When Nb2InB [P6_3/mmc] is calculated with DFT-r2SCAN, the ΔH_f is -0.47 eV/atom.
When La4Zr3O12 [P1] is calculated with DFT-r2SCAN, the number of 5d electrons per lanthanum atom in filled states is 1.1, the mean energy of the filled lanthanum 5d states measured from the valence band edge is -2.15 eV, the number of 4f electrons per lanthanum atom in filled states is 0.2, the mean energy of the filled lanthanum 4f states measured from the valence band edge is -1.12 eV, the number of 4d electrons per zirconium atom in filled states is 1.7 and the mean energy of the filled zirconium 4d states measured from the valence band edge is -2.56 eV.
When La3Pd4As4 [Immm] is calculated with DFT-r2SCAN, the NN Pd–As separation is 2.45 angstrom, the NN La–As separation is 3.21 angstrom and the NN La–Pd separation is 3.21 angstrom.
We ran r2SCAN+U on Rb2BaU2O7 [I4/mmm] and found that its formation energy relative to the convex hull is 0.0 meV atom⁻¹ and its D_calc is 6.78 g/cm^3.
We ran DFT-r2SCAN on La3AgAl3Sn2 [P-62m] and found that its colour parameter L* is 80, its a* is 1, its CIELAB b* (+ yellow, − blue) is 1 and its C* is 2.
We ran DFT-r2SCAN on Ce3Y2ThN6 [C2/m] and found that its magnetization M is 0.00 μB per atom.
We ran r2SCAN+U+rVV10 on FeNpBr6 [P-31m] and found that its NN Fe–Br separation is 2.64 angstrom and its NN Np–Br separation is 2.77 angstrom.
We ran DFT-r2SCAN on MgAu2F12 [C2/c] and found that its zz component of the Mg electric-field-gradient tensor in its principal axis system is -0.50 ×10²¹ V/m², its quadrupole asymmetry parameter for magnesium is 0.10, its modulus of the magnesium nuclear quadrupole coupling e²Qq/h is 2.42 MHz and its highest nuclear quadrupole resonance frequency of magnesium is 0.723 MHz.
When stannite-type Cu2CoSiS4 is calculated with r2SCAN shifted to the HSE06 gap, the refractive index extrapolated to infinite wavelength is 2.66, the ion-clamped dielectric constant is 7.06, the refractive index at 589 nm is 3.02, the birefringence Δn at long wavelengths is 0.080, the birefringence at 589 nm is 0.114 and the absorption threshold for vertical transitions at α = 1 μm⁻¹ is 2.29 eV.
When Ca2YIn3 [P4/mmm] is calculated with DFT-r2SCAN (remark: metallic, and in good metals electrons carry most of the heat), the K/G is 1.87, the longitudinal wave velocity is 3.85 km/s, the shear sound velocity is 2.15 km/s, the Debye-averaged speed of sound is 2.39 km/s, the Θ_D is 236 K and the theoretical minimum κ_L is 0.50 W m-1 K-1.
We ran r2SCAN+rVV10 shifted to the HSE06 gap on C19H20INO3 [P1] and found that its absorption threshold for vertical transitions at α = 10 μm⁻¹ is 2.03 eV and its ideal solar conversion efficiency of a 0.5 micron thick PV cell without phonon-assisted absorption is 22.6 %.
We ran DFT-r2SCAN on HfZrBiP [P-6m2] and found that its ε′(633 nm) is 5.2 and its imaginary dielectric function ε_2(633 nm) is 17.
We ran r2SCAN+rVV10 on CeI2F [P6_3/mmc] and found that its D_calc is 5.62 g/cm^3.
We ran r2SCAN+rVV10 shifted to the HSE06 gap on BaCa2BiAs [P4mm] and found that its refractive index extrapolated to infinite wavelength is 2.70, its ion-clamped dielectric constant is 7.29, its refractive index at 589 nm is 3.53, its birefringence Δn at long wavelengths is 0.060, its birefringence at 589 nm is 0.084 and its absorption threshold for vertical transitions at α = 1 μm⁻¹ is 1.95 eV.
We ran DFT-r2SCAN on Pt6GaSn [P4/mmm] and found that its ε″ (interband, 0.5 eV) is 11, its ε″ (interband, 0.75 eV) is 17, its ε″ (interband, 1 eV) is 24, its ε″ (interband, 1.25 eV) is 31, its ε″ (interband, 1.5 eV) is 32 and its ε″ (interband, 2 eV) is 46.
We ran DFT-r2SCAN on Ni12P5 [I4/m] and found that its number of 3d electrons per nickel atom in filled states is 8.9, its band center ε_3d − E_F of occupied Ni states is -2.51 eV, its number of 3p electrons per phosphorus atom in filled states is 3.8 and its band center ε_3p − E_F of occupied P states is -6.11 eV.
We ran r2SCAN shifted to the HSE06 gap on CdIn2F8 [C2/m] and found that its index of refraction along b at a wavelength of 589 nm is 1.50, its RI at 589 nm (25° from the c axis) is 1.51 and its n(589 nm) at 12° from the a axis is 1.53.
When Sr2Pd3AgIn4 [P-4m2] is calculated with DFT-r2SCAN, the bulk resistivity times mean free path along the axis where the product is largest is 24.1 ×10⁻¹⁶ Ω m².
We ran r2SCAN+rVV10 on CsNaTcO4 [I-4] and found that its AFM ordering temperature (T_N) is 1.3 K, its magnetic transition temperature (MFA) is 3.3 K, its paramagnetic Curie–Weiss temperature is -0.11 K, its magnon bandwidth is 2.5 meV and its speed of the fastest magnons is 1.0 km/s.
We ran r2SCAN+rVV10 on CsKNbSeS2 [P-1] and found that its formation energy relative to the convex hull is 49 meV atom⁻¹, its crystal binding energy relative to isolated atoms is 4.28 eV/atom and its D_calc is 3.42 g/cm^3.
We ran DFT-r2SCAN on MgPt2Al9 [I4_1/amd] (remark: metallic, and in good metals electrons carry most of the heat) and found that its K/G is 2.56, its longitudinal wave velocity is 5.50 km/s, its shear sound velocity is 2.79 km/s, its Debye-averaged speed of sound is 3.12 km/s, its Θ_D is 364 K and its theoretical minimum κ_L is 0.94 W m-1 K-1.
We ran DFT-r2SCAN on recoil-free γ-ray resonance absorption by ruthenium-99 in MgRuF6 [R-3] and found that its Ru isomer shift δ (vs. Ru metal) is -0.34 mm/s, its Mössbauer quadrupole coupling of ruthenium is 1.94 mm/s, its zz component of the Ru electric-field-gradient tensor in its principal axis system is 25.1 ×10²¹ V/m² and its quadrupole asymmetry parameter for ruthenium is 0.04.
When SrNi2In [R-3m] is calculated with DFT-r2SCAN, the Bader volume averaged over Sr sites is 21.4 Å3, the Bader volume averaged over Ni sites is 19.9 Å3 and the Bader volume averaged over In sites is 25.8 Å3.
When Y2Pd3Ge4 [Cmce] is calculated with DFT-r2SCAN, the ε′(633 nm) is -5.3 and the imaginary dielectric function ε_2(633 nm) is 20.